Compound; Case; Theory; Remark; Result
Pmc21 AlGaN2(100) [wurtzite (11-20)] on P-3m1 Sm2O2S(01-11); -; r2SCAN+rVV10; -; "work of separation 1.72 J/m²; shortest distance across 1.80 Å; interface dipole 0.79 eV"
tetragonal Y2BiO2(001)/orthorhombic Cs2Se3(010) stack; -; r2SCAN+rVV10; -; "shortest distance across 2.71 Å; interface dipole 2.46 eV"
tetragonal Si3Ge(210) [diamond structure (310)]/tetragonal PbTiO3(100) stack; -; r2SCAN+rVV10; -; "work of separation 1.30 J/m²; shortest distance across 1.69 Å; interface dipole 1.31 eV"
CrB-type TaB(101)–In(101) interface; -; r2SCAN+rVV10; -; "work of separation 2.34 J/m²; work of adhesion (at most twice the metal's surface energy) 1.03 J/m²; contact angle 0 degrees; spacing 2.08 Å"
kagome CoSn(10-10)/tetragonal Ba2ZnN2(001) stack; -; r2SCAN+rVV10; -; "shortest distance across 2.10 Å; interface dipole 2.70 eV"
amorphous Mg0.3Sr0.7O on top of GaN; -; dielectric-dependent PBE0; a learned potential made the glass; calculated insulator gap 4.633 eV
Ti2In5 on InGaAs2(001); -; r²SCAN; -; interface energy 0.62 J/m²
fcc Cu(100)/tetragonal Hf3Ge2(100) stack; -; r2SCAN+rVV10; -; "work of separation 3.29 J/m²; shortest distance across 2.43 Å; contact potential 1.24 eV"
cubic perovskite-type KTaO3(110)–V(110) interface; -; r2SCAN+rVV10; "the interface didn't stay intact; this method failed a lab check: a work of adhesion's change between two substrates"; "work of separation 2.45 J/m²; work of adhesion (at most twice the metal's surface energy) 2.45 J/m²; contact angle 99 degrees"
tetragonal AgAlSe2(101)/cubic InP(110) stack; -; r2SCAN+rVV10; -; "work of separation 0.63 J/m²; shortest distance across 2.46 Å; interface dipole -0.11 eV"
Al0.1875Ga0.8125As0.8125P0.1875/ZnSe heterostructure on Ge(110); -; HSE06 with spin–orbit coupling; -; "hole barrier from the first layer into the second 0.824 eV; calculated first layer's gap 1.662 eV; calculated second layer's gap 2.319 eV"
BaO-ended cubic perovskite-type BaSnO3(001)–Ni(111) interface; -; r2SCAN+rVV10; -; spacing 2.50 Å
Sc-ended aluminium diboride-type ScB2(0001)–CoAl(110) interface; -; r2SCAN+rVV10; -; "work of separation 3.75 J/m²; work of adhesion (at most twice the metal's surface energy) 3.75 J/m²; contact angle 66 degrees; spacing 2.42 Å"
CoSi2/Si(111), with B segregated at the interface; -; r2SCAN with HSE06 band edges; this method failed its lab check; "electron barrier 0.98 eV; hole barrier 0.14 eV"
orthorhombic Ca2SiO4(010)/monoclinic Ta2O5(100) stack; -; r2SCAN+rVV10; -; "work of separation 1.58 J/m²; shortest distance across 2.03 Å; interface dipole -1.99 eV"
VN/6H-SiC(000-1); -; r2SCAN with HSE06 band edges; this method failed its lab check; "electron barrier 2.21 eV; hole barrier 0.70 eV"
P-4m2 HgCdTe2(112) [zincblende (110)] on I-42d ZnSnSb2(110), fit 4; -; r2SCAN+rVV10 with HSE06 band edges; not checked against measurements; "valence offset (film less substrate) -0.44 eV; conduction offset (film less substrate) -0.37 eV"
tetragonal Ni3P(110)/zircon-type HfSiO4(100) stack; -; r2SCAN+rVV10; -; "shortest distance across 1.94 Å; interface dipole 0.10 eV"
P63/mmc C(0001) on P-3m1 CaMg2N2(10-11); -; r2SCAN+rVV10; -; "shortest distance across 2.82 Å; interface dipole 0.90 eV"
Fd-3m Si(110) on I-42d CuAlSe2(110); -; HSE06; not checked against measurements; "valence offset (film less substrate) 0.63 eV; conduction offset (film less substrate) -0.55 eV"
Au(110)/single-layer ZrS2 junction; -; r2SCAN+rVV10 with HSE06 band edges; this method failed a lab check: a barrier's change between two contacts, against spectra; "electron barrier 0.327 eV; hole barrier 1.659 eV"
α-FeSi2/SiGe(100); -; r2SCAN with HSE06 band edges; -; "electron barrier 0.78 eV; hole barrier 0.26 eV"
Be4B/ZnO(10-10); -; r²SCAN; -; interface energy -1.93 J/m²
cubic ScAs(100)/CsCl-type TbZn(100) stack; -; r2SCAN+rVV10; -; "work of separation 1.94 J/m²; shortest distance across 2.79 Å; contact potential 1.19 eV"
CaMg2 on CdS(0001); -; r²SCAN; -; interface energy -2.39 J/m²
P4/nmm NdOCl(001) on Fm-3m Li2Se(110); -; r2SCAN+rVV10; -; "work of separation 0.62 J/m²; shortest distance across 2.31 Å; interface dipole 0.36 eV"
tetragonal Ta2B(211)/trigonal SiO2(01-11) stack; -; r2SCAN+rVV10; -; shortest distance across 1.97 Å
CoZn13/SiGe(110); -; r2SCAN with HSE06 band edges; this method failed its lab check; "electron barrier 0.78 eV; hole barrier 0.25 eV"
Cl as an interstitial at the interface of C54-TiSi2(111) on Si(001); 1.12×10¹⁴ per cm²; r²SCAN; "another sort of site lies lower; a lone dopant may differ; an idealized interface; this method failed its lab check"; "electron barrier 0.39 eV; hole barrier 0.39 eV"
monoclinic NbAs2(20-1)/cubic TmMg(100) stack; -; r2SCAN+rVV10; -; "work of separation 3.21 J/m²; shortest distance across 2.58 Å; contact potential 2.11 eV"
crystalline Nb3Be/amorphous HfO2 gate stack, interfacial oxygen 7 nm⁻²; -; r²SCAN; a learned potential made the glass; "work function of the parted electrode 4.739 eV; unrelaxed work of separation 3.066 J/m²"
Mg0.0625Zn0.9375S/GaSb0.0625P0.9375 heterostructure on Mg0.0625Zn0.9375S(110); -; HSE06 with spin–orbit coupling; -; "hole barrier from the first layer into the second -1.507 eV; calculated first layer's gap 3.427 eV; calculated second layer's gap 1.696 eV"